First-principles data

Calculations on orthorhombic Co3Pt2W3 (space group Pmm2) with DFT (LDA) yield a density of states within about 0.2 eV of the Fermi level of 1.184 states/eV per atom, a spin polarisation near the Fermi level of -30.52 % and a largest spin moment on one atom of 1.433 μB.
Calculations on Ir6Pt (space group C2/m) with DFT (PBEsol) (remark: without LO-TO splitting) yield a highest zone-center phonon frequency of 189 cm⁻¹.